Relaxed structures from a DFT study of amorphous Ru24Ta36C40; melt-quenched

They can include metastable forms, forms that only their symmetry keeps from distorting, and reference structures, such as a clean host or a free molecule. Many lattices were held, and may come from another functional. Learned potentials proposed many of the starting structures, and made any amorphous part.

A cell of the glass (56 C, 34 Ru and 50 Ta atoms), relaxed in PBEsol with its volume free:
140
Lattice="11.9011 0 0 0 11.9011 0 0 0 11.9011" pbc="T T T"
Ru 8.944 6.194 0.107
Ru 4.397 0.288 0.168
C 2.732 7.488 0.254
Ta 4.432 8.85 0.693
C 0.284 2.125 0.8
Ta 6.86 4.208 0.834
Ta 1.949 3.815 0.926
Ta 10.935 4.032 0.855
C 3.206 10.513 0.862
C 7.921 2.351 1.042
Ta 9.262 0.734 1.107
Ru 7.338 10.816 1.354
C 1.465 1.67 1.492
C 9.419 10.454 1.524
Ru 6.07 6.67 1.648
Ru 11.28 6.842 1.616
C 6.708 8.662 1.598
Ta 11.55 9.823 1.62
Ru 1.74 11.572 1.639
Ru 6.085 1.558 1.832
Ru 4.472 4.346 1.814
Ta 8.894 8.387 1.921
Ru 3.433 1.864 2.081
Ta 2.228 7 2.235
C 5.741 9.535 2.203
Ru 9.096 5.645 2.526
Ta 4.539 11.212 2.55
C 0.568 8.222 2.593
C 2.632 5.011 2.712
Ta 11.623 1.606 2.93
Ta 8.671 3.02 2.951
C 10.519 4.152 2.967
C 9.465 1.064 3.209
Ru 0.496 4.822 3.22
C 5.91 5.225 3.227
C 0.224 11.256 3.18
Ru 4.451 8.3 3.419
Ta 9.931 10.879 3.587
C 5.89 6.671 3.682
C 7.02 4.412 3.844
Ta 7.343 0.514 3.923
Ta 5.508 2.931 3.897
Ru 10.915 8.197 3.922
Ta 2.559 3.257 3.989
C 8.944 9.018 4.033
Ta 1.618 9.536 3.997
Ta 6.884 9.595 3.953
Ru 2.743 0.14 4.163
C 8.276 4.935 4.285
Ta 3.959 5.8 4.312
C 2.735 7.563 4.316
C 3.781 10.168 4.402
C 1.325 1.616 4.511
Ta 8.624 7.096 4.851
Ta 10.379 4.997 5.018
Ru 9.717 1.366 5.234
C 1.086 4.808 5.177
C 6.307 1.653 5.399
C 4.183 4.002 5.426
Ta 0.311 11.859 5.351
Ru 6.164 7.415 5.488
Ta 1.154 6.977 5.629
Ta 0.148 2.904 5.717
C 10.787 7.247 5.671
C 6.794 10.918 5.691
C 10.242 11.223 5.686
Ta 4.778 11.621 5.71
Ta 7.752 3.384 5.849
Ta 3.618 8.678 6.049
Ta 8.61 10.039 6.093
C 9.885 3.209 6.247
Ru 2.471 1.575 6.288
C 1.567 9.085 6.408
Ru 4.949 2.5 6.524
C 0.319 5.057 6.484
Ta 11.363 9.294 6.562
C 7.934 8.092 6.715
Ta 2.559 4.519 6.753
Ru 7.334 0.731 6.893
Ta 5.63 5.133 6.95
C 10.562 2.243 7.126
C 5.12 7.405 7.202
Ta 6.214 9.466 7.338
C 3.945 1.018 7.446
Ru 8.12 6.187 7.373
C 4.281 10.273 7.381
C 0.11 11.331 7.422
Ta 2.231 10.925 7.536
Ta 10.018 0.215 7.702
C 1.642 2.876 7.723
Ta 10.999 6.486 7.673
C 7.494 4.218 7.842
Ru 3.475 6.58 7.994
Ru 0.017 3.97 8.212
Ru 0.7 1.206 8.282
Ta 9.12 2.995 8.496
Ta 1.424 8.074 8.494
C 11.119 8.552 8.55
Ru 5.028 11.825 8.59
Ru 3.341 2.41 8.832
Ta 6.141 2.854 8.818
Ta 8.784 8.432 8.77
C 7.769 1.272 8.906
C 4.994 5.181 9.002
Ru 5.935 7.081 9.007
Ru 7.783 10.995 9.031
C 9.395 6.353 9.112
C 6.573 9.127 9.414
Ta 4.105 9.317 9.365
Ta 11.78 10.475 9.376
C 1.964 10.04 9.456
C 4.303 4.152 9.713
C 11.342 0.883 9.812
Ta 2.017 4.562 9.794
Ta 7.624 5.222 9.89
C 2.716 6.724 9.927
Ru 10.56 4.951 10.083
Ru 9.423 0.812 10.223
Ta 2.36 0.332 10.378
C 4.278 11.178 10.362
Ta 10.986 7.743 10.559
Ru 0.148 2.595 10.659
C 2.218 2.599 10.741
C 6.704 3.45 10.764
C 3.289 7.777 10.828
Ru 6.054 10.578 10.917
Ta 6.811 1.363 11.169
Ta 4.497 5.961 11.205
C 7.927 11.532 11.246
Ru 8.916 3.253 11.271
Ta 6.981 8.129 11.326
C 9.04 8.121 11.318
Ta 4.288 2.849 11.448
C 11.573 9.824 11.4
Ta 9.471 10.139 11.358
Ru 1.208 6.26 11.492
Ta 1.76 9.418 11.488
Ru 11.701 0.13 11.69
C 6.777 6.089 11.704
C 11.067 5.936 11.78

A cell of the glass (56 C, 34 Ru and 50 Ta atoms), relaxed in PBEsol with its volume free:
140
Lattice="11.9131 0 0 0 11.9131 0 0 0 11.9131" pbc="T T T"
Ta 7.504 8.162 0.001
Ru 6.743 11.022 0.271
C 2.477 2.961 0.36
Ta 9.32 10.524 0.504
Ta 4.245 10.905 0.472
Ta 1.894 0.903 0.744
Ru 9.689 3.673 0.77
C 7.352 6.168 0.758
Ta 11.854 5.845 0.899
Ta 0.29 10.334 0.88
Ta 4.489 2.39 1.061
C 4.802 4.833 1.126
C 0.467 8.13 1.081
Ta 6.983 4.143 1.179
Ru 2.682 8.941 1.285
C 9.116 8.443 1.388
Ru 5.51 8.766 1.418
C 10.852 0.033 1.523
Ta 7.651 1.249 1.584
C 5.511 0.475 1.691
C 11.47 3.852 1.706
Ru 9.136 6.414 1.797
C 1.88 5.616 1.931
C 2.182 10.879 1.937
Ta 3.696 6.632 2.067
C 7.987 10.979 2.162
Ta 1.564 3.502 2.277
Ta 10.893 1.965 2.534
Ta 6.354 6.409 2.664
Ru 3.712 0.199 2.814
Ta 10.7 8.545 2.774
C 2.009 1.427 2.909
Ru 1.16 7.356 2.946
Ru 4.662 4.184 3.113
C 7.88 4.988 3.068
C 10.96 6.472 3.109
Ta 7.81 8.996 3.105
Ru 9.859 11.155 3.09
Ru 0.492 11.81 3.067
Ru 8.527 3.097 3.167
Ru 6.252 11.254 3.158
C 2.95 8.248 3.295
Ru 10.668 4.583 3.454
Ru 5.824 1.906 3.7
Ta 4.785 9.136 3.724
C 0.929 1.904 3.779
C 4.437 6.066 4.035
Ta 1.929 9.975 4.038
Ru 2.291 5.27 4.083
Ru 8.277 0.798 4.389
C 9.965 2.325 4.435
Ta 3.258 2.395 4.501
Ta 8.882 6.379 4.549
C 9.382 8.588 4.465
Ru 6.747 4.448 4.758
C 0.693 8.376 4.778
C 6.412 0.38 4.882
C 6.543 9.233 5.007
Ta 0.202 3.39 5.094
Ru 5.983 7.122 5.131
C 0.587 11.338 5.083
C 5.375 3.066 5.285
Ta 11.824 6.461 5.264
Ta 11.012 9.706 5.42
Ta 4.441 11.616 5.423
Ta 10.924 0.727 5.565
C 2.315 3.938 5.594
Ta 2.748 7.635 5.56
C 9.258 11.239 5.618
C 10.169 4.928 5.666
Ta 8.69 3.213 5.916
Ta 4.277 4.91 5.94
C 3.132 9.813 6.019
C 3.117 1.102 6.165
Ta 8.27 8.864 6.291
Ta 5.184 9.188 6.693
Ta 1.801 11.396 6.802
Ta 7.311 11.734 6.753
Ru 1.603 5.261 6.929
C 11.745 2.22 6.955
C 2.135 9.316 6.992
Ta 7.002 5.861 7.07
Ta 2.036 2.581 7.234
Ru 9.776 6.633 7.203
C 10.301 8.86 7.242
Ru 5.865 3.217 7.275
C 7.593 1.831 7.444
C 3.218 6.345 7.358
C 11.894 6.494 7.529
Ta 11.052 4.296 7.577
C 5.387 11.018 7.722
Ru 10.026 11.004 7.7
Ta 0.376 8.597 7.949
Ru 4.199 0.859 8.006
Ru 9.703 1.983 8.025
Ru 4.829 7.119 8.037
C 8.033 7.433 7.974
C 8.061 10.18 8.055
Ru 3.826 4.424 8.528
C 2.263 0.837 8.572
Ta 0.164 0.941 8.702
C 6.056 11.786 8.725
C 7.785 2.107 8.814
Ru 8.034 4.188 8.799
C 4.802 2.687 9.026
C 9.627 5.353 8.974
Ta 9.156 8.695 9.191
Ru 2.388 6.514 9.318
C 10.289 0.09 9.436
Ru 1.123 4.183 9.444
Ta 11.36 6.34 9.634
Ru 6.927 6.811 9.595
Ta 6.028 9.654 9.563
Ta 8.152 11.705 9.65
C 11.295 8.435 9.934
C 4.129 5.831 9.992
Ta 2.472 11.203 9.997
Ta 2.846 2.305 10.121
C 0.143 2.448 10.131
Ru 10.447 3.656 10.065
Ru 11.568 10.411 10.094
C 4.087 9.667 10.312
Ta 5.492 1.076 10.455
Ta 5.547 4.245 10.562
C 7.861 9.913 10.777
Ta 8.148 2.51 10.868
C 1.076 5.807 10.885
Ta 8.97 5.644 11.042
Ta 1.266 8.113 11.004
Ta 4.49 7.647 11.092
C 3.024 9.308 11.176
C 0.744 11.744 11.189
C 3.586 0.666 11.302
Ta 10.747 1.031 11.332
C 6.786 5.925 11.381
C 8.545 0.556 11.678
C 6.281 2.521 11.837
Ta 2.857 4.988 11.772
Ru 10.469 8.006 11.825
Ru 0.459 3.256 11.863

A cell of the glass (56 C, 34 Ru and 50 Ta atoms), relaxed in PBEsol with its volume free:
140
Lattice="11.8874 0 0 0 11.8874 0 0 0 11.8874" pbc="T T T"
C 11.421 2.34 0.131
C 9.571 11.185 0.084
Ru 10.84 6.913 0.238
Ta 3.438 8.699 0.25
C 10.229 9.887 0.275
Ta 0.53 9.223 0.367
C 7.245 7.604 0.636
Ta 9.708 4.008 0.736
Ta 11.377 0.145 0.817
Ta 4.753 11.36 0.83
C 3.123 0.982 0.973
Ru 6.319 1.763 1.149
C 7.366 4.928 1.102
Ru 1.399 2.105 1.183
C 8.592 2.164 1.268
C 4.814 3.254 1.287
Ru 3.175 4.562 1.368
C 6.698 11.573 1.57
Ru 5.433 7.186 1.728
Ta 8.693 0.159 1.89
C 10.629 5.738 1.944
Ta 8.636 6.699 1.944
Ta 7.271 9.384 1.948
Ta 2.059 11.338 1.869
C 2.085 9.156 2.024
Ru 10.717 2.184 2.195
Ta 0.502 4.607 2.233
Ru 9.983 9.172 2.16
C 8.014 4.473 2.272
C 0.831 8.484 2.418
Ru 3.758 2.104 2.594
Ta 2.512 7.006 2.587
Ta 5.83 4.434 2.662
C 4.21 5.769 2.789
Ta 4.278 9.396 3.064
Ta 7.982 2.594 3.387
Ta 11.482 7.193 3.426
C 9.511 10.661 3.366
C 8.525 8.176 3.503
Ru 11.367 11.459 3.502
Ta 6.007 0.141 3.626
C 11.356 3.413 3.647
Ru 9.681 4.72 3.556
Ta 1.078 1.952 3.887
C 1.254 5.821 3.875
C 1.623 11.68 3.893
Ta 2.912 4.398 4.102
Ta 1.492 9.531 4.216
C 4.297 1.36 4.341
Ru 6.575 8.848 4.303
C 3.207 8.11 4.421
Ta 4.991 6.673 4.635
Ta 8.955 0.16 4.799
C 5.234 10.363 4.797
Ru 3.48 11.488 4.785
Ru 10.2 2.544 5.022
Ta 5.6 2.966 4.98
C 6.445 5.039 5.004
Ta 8.076 6.594 4.952
Ta 9.741 9.225 4.988
C 11.137 0.739 5.231
C 6.974 1.169 5.282
Ta 0.143 4.612 5.278
C 0.004 8.315 5.269
C 9.816 5.297 5.51
C 1.698 3.239 5.587
C 8.118 2.059 5.689
Ta 1.874 6.962 5.681
Ru 1.048 11.865 5.804
Ru 3.223 2.02 5.948
Ru 8.035 4.07 5.898
Ta 3.994 9.229 6.264
C 8.782 10.668 6.304
Ta 6.658 10.898 6.347
Ta 10.714 6.983 6.503
C 8.698 7.791 6.604
Ru 2.78 4.513 6.813
C 4.599 3.101 7.037
Ru 5.784 4.743 7.044
Ru 6.692 8.127 6.995
Ru 10.584 11.424 6.983
Ru 4.26 6.709 7.139
Ta 0.742 9.256 7.083
Ru 9.35 1.774 7.338
Ta 0.146 2.287 7.262
C 1.911 1.102 7.391
Ta 6.548 1.846 7.433
Ru 10.22 4.356 7.364
Ta 3.665 11.86 7.715
C 2.401 6.328 7.857
C 1.23 7.294 7.886
Ta 9.042 9.438 7.969
C 4.961 8.336 8.107
C 2.578 10.091 8.132
C 5.837 11.762 8.131
C 10.468 6.139 8.376
Ru 0.888 11.495 8.382
Ta 0.611 5.18 8.452
C 11.202 9.963 8.493
C 11.028 0.888 8.631
Ru 8.624 6.935 8.604
Ru 2.518 2.573 8.743
Ru 7.859 0.138 8.943
C 8.181 2.143 8.868
Ta 7.746 4.238 8.89
Ru 5.005 3.12 9.091
Ta 2.987 8.129 9.064
Ta 6.162 9.843 9.125
C 0.636 3.125 9.277
C 5.538 4.945 9.258
Ru 3.413 5.32 9.502
Ta 5.951 6.922 9.508
Ta 11.542 7.841 9.492
Ta 10.441 2.655 9.806
C 8.237 10.206 9.77
C 3.196 0.912 9.862
Ta 10.287 11.267 9.902
Ta 5.342 0.488 10.148
Ru 10.241 5.268 10.092
Ta 2.599 10.699 10.312
Ta 1.031 1.244 10.498
C 0.236 6.031 10.561
C 8.777 4.012 10.744
C 3.836 7.012 10.736
C 1.643 8.537 10.672
C 4.655 10.245 10.78
C 5.897 2.467 10.887
Ta 8.534 8.349 10.861
Ta 7.942 2.013 11.052
Ta 0.869 4.08 11.187
C 10.565 8.818 11.201
C 3.014 4.701 11.334
Ru 7.979 5.874 11.297
Ta 3.715 2.429 11.457
Ta 5.579 4.633 11.544
Ru 7.526 11.091 11.494
C 0.919 11.196 11.467
Ru 1.94 6.513 11.557
C 5.017 7.022 11.565
Ru 5.932 8.929 11.697
